Simulation summary

tungsten(VI) chloride [No. 148], applied [1-100]–[11-20] shear of +6.75% | GLLB-SC (remark: doubtful) | hole eff. mass (directional harmonic avg.) 3.677 m_e
TaYN2 [No. 156], 12% unlike-species pairs, P3m1 ordering | r2SCAN | ΔH_f -1.42 eV per atom